Crystal, Symmetry, Method, Remark, Magnetic moment [μB per atom]
trigonal TiCrSe2, P-31m, BLYP, doubtful, 0.55